{"formula": "ScNbSi2", "sg": "Pmc21", "case": "(010) surface, 5.2 Å film", "xc": "DFT (LDA)", "remark": "doubtful: it includes the strain energy of another functional's geometry", "specific surface energy [J/m2]": 2.4}
{"formula": "NbC", "sg": "P63/mmc", "case": "(11-20) surface, 6.2 Å film", "xc": "PET-OMAD-S (machine-learned potential)", "specific surface energy [J/m2]": 3.1, "experimental value": "NbC (Fm-3m): mean surface energy 2.35 J/m²"}
{"formula": "FePt2Ni(1 1 0) surface", "sg": "P4/mmm, tetragonal", "case": "slab thickness = 7.7 Å", "xc": "EAM (force field)", "specific surface energy [J/m2]": 2.6}
{"formula": "TiWO5(1 0 0) surface", "sg": "Pmn21, orthorhombic", "case": "slab thickness = 3.8 Å", "xc": "DFT-r2SCAN", "remark": "doubtful: it includes the strain energy of another functional's geometry", "specific surface energy [J/m2]": 0.6}
{"formula": "WGe2", "sg": "I4/mmm", "case": "(101) surface, 9.3 Å film", "xc": "DFT-PBE", "specific surface energy [J/m2]": 1.4}
{"formula": "zircon-type LuPO4(1 1 0) surface", "case": "slab thickness = 9.6 Å", "xc": "DFT-PBEsol", "specific surface energy [J/m2]": 1.0}
{"formula": "BaAgAs", "sg": "P63/mmc", "case": "(11-20) surface, 9.1 Å film", "xc": "DFT-PBEsol", "specific surface energy [J/m2]": 0.8}
{"formula": "CoNiSi2", "sg": "Pmc21", "case": "(010) surface, 11.5 Å film", "xc": "DFT-PBE", "specific surface energy [J/m2]": 3.0}
{"formula": "NbV2Si6(0 0 1) surface", "sg": "C222, orthorhombic", "case": "slab thickness = 19.3 Å", "xc": "DFT-PBE", "specific surface energy [J/m2]": 2.2}
{"formula": "KVSe2", "sg": "C2/c", "case": "(001) surface, 7.8 Å film", "xc": "optB88-vdW", "specific surface energy [J/m2]": 0.8}
{"formula": "KNi2Se2", "sg": "I4/mmm", "case": "(100) surface, 3.9 Å film", "xc": "DFT-PBEsol", "specific surface energy [J/m2]": 0.4}
{"formula": "PbI2(0 0 1) surface", "sg": "P42/mnm, tetragonal", "case": "slab thickness = 7.1 Å", "xc": "DFT-PBEsol", "specific surface energy [J/m2]": 0.2}
{"formula": "TaNiSi2(1 0 0) surface", "sg": "Pmn21, orthorhombic", "case": "slab thickness = 8.2 Å", "xc": "DFT-r2SCAN", "remark": "doubtful: it includes the strain energy of another functional's geometry", "specific surface energy [J/m2]": 1.2}
{"formula": "InAlO3", "sg": "R3m", "case": "(11-20) surface, 4.9 Å film", "xc": "WC", "remark": "doubtful: it includes the strain energy of another functional's geometry", "specific surface energy [J/m2]": 1.6}
{"formula": "Al3P2As(11-20) surface", "sg": "P3m1, trigonal", "case": "slab thickness = 3.9 Å", "xc": "PET-MAD-S 1.6 (machine-learned potential)", "specific surface energy [J/m2]": 0.7}
{"formula": "RuNiAl3(1 1 0) surface", "sg": "I4mm, tetragonal", "case": "slab thickness = 4.3 Å", "xc": "DFT-r2SCAN", "specific surface energy [J/m2]": 1.8}
{"formula": "Li2VO2F(1 1 0) surface", "sg": "C2/m, monoclinic", "case": "slab thickness = 7.9 Å", "xc": "PET-OMAD-S (machine-learned potential)", "specific surface energy [J/m2]": 1.2}
{"formula": "face-centered cubic Pd(0 0 1) surface", "case": "slab thickness = 11.6 Å", "xc": "BLYP", "remark": "doubtful: it includes the strain energy of another functional's geometry", "specific surface energy [J/m2]": 0.9, "experimental value": "Pd (fcc, Fm-3m): mean surface energy 2.1 J/m²"}
{"formula": "KGdOSe(11-20) surface", "sg": "R3m, rhombohedral", "case": "slab thickness = 3.8 Å", "xc": "SevenNet-l3i5 (machine-learned potential)", "specific surface energy [J/m2]": 0.3}
{"formula": "ordered InP0.5Sb0.5(11-20) surface", "sg": "R-3m, rhombohedral", "case": "slab thickness = 6.0 Å", "xc": "DFT-PBE", "specific surface energy [J/m2]": 0.5}
{"formula": "TaSi(0001) surface", "sg": "P63/mmc, hexagonal", "case": "slab thickness = 9.8 Å", "xc": "DFT (LDA)", "specific surface energy [J/m2]": 1.5}
{"formula": "AuZn(10-10) surface", "sg": "P63/mmc, hexagonal", "case": "slab thickness = 6.8 Å", "xc": "DFT-PBEsol", "specific surface energy [J/m2]": 0.7}
{"formula": "Pt2GeSi", "sg": "Pmma", "case": "(100) surface, 7.4 Å film", "xc": "optB88-vdW", "remark": "doubtful: it includes the strain energy of another functional's geometry", "specific surface energy [J/m2]": 0.7}
{"formula": "NbP(1 1 0) surface", "sg": "I41md, tetragonal", "case": "slab thickness = 4.7 Å", "xc": "DFT-PBEsol", "remark": "doubtful: it includes the strain energy of another functional's geometry", "specific surface energy [J/m2]": 2.3}